With DFT (r2SCAN), we obtain for cubic Zr3GeO8 in P-43m a rigidity modulus of 99 GPa and an E of 262 GPa.

With DFT (r2SCAN), we obtain for hexagonal Co4GdB in P6/mmm a rigidity modulus of 74 GPa and an E of 192 GPa.

Calculations on Mo9Se11 in P63/m with DFT (r2SCAN) yield a rigidity modulus of 16 GPa and an E of 43 GPa.

With DFT-PBEsol, we obtain for monoclinic SnCoLa4 in C2/m a rigidity modulus of 18 GPa and an E of 46 GPa.

Calculations on triclinic CaFeVP4O14 in P1 with r²SCAN+U yield a rigidity modulus of 37 GPa and an E of 92 GPa.

With DFT (r2SCAN), we obtain for orthorhombic MnNiLiO4 in Imma a rigidity modulus of 68 GPa and an E of 177 GPa.

Calculations on tetragonal KTlC4N4 in I4_1/a with r²SCAN+rVV10 yield a rigidity modulus of 5 GPa and an E of 14 GPa.

With DFT (r2SCAN), we obtain for hexagonal Sn4Ga2Mn6Zr in P6/mmm a rigidity modulus of 59 GPa and an E of 143 GPa.